compound & symmetry & theory & volume [Å³ per atom] \\
\hline
ordered Cd$_{0.5}$Zn$_{0.5}$Te & P3m1 & PBEsol+U & 30.7 \\